Calculated properties

surface-hydroxylated (0001) α-Al2O3 (areal density of bridging OH = 15.3 nm⁻²), surface Al atom (bonded to 5 O, and to O of the adsorbate; 0.9 Å below the adsorbate-free surface's top heavy atom) beside the adsorbed product of the step OH* + CF3COOH → O2CCF3* + H2O, surface coverage 0.73 nm⁻² by PBEsol ΔSCF on r2SCAN+rVV10 geometries (remark: its lab check passed, but had no case like this; the product may have lower forms) → XPS chemical shift of Al 2p3/2 from the substrate component 0.25 eV